At the DFT-LDA level, the perovskite modification of SrZrO3 ((110) epilayer, +2% equibiaxial strain, Pnma, pseudocubic axes chosen so that a ≤ b) (remark: the same calculation in PBEsol on the r2SCAN+rVV10 structure missed its lab check) shows an ε_∞ along a of 4.68, a high-frequency dielectric constant along b of 4.68 and a high-frequency relative permittivity parallel to the c axis of 4.65.
According to PBEsol on r2SCAN+rVV10 geometries, perovskite BaTiO3 with 1 Ba vacancy and 1 O vacancy in 8 formula units (lowest arrangement found, stress-free, space group Cm, pseudocubic axes a ≤ b ≤ c) (remark: this method missed its lab check) has an ε_∞ along a of 5.94, a high-frequency dielectric constant along b of 5.94 and a high-frequency relative permittivity parallel to the c axis of 5.26.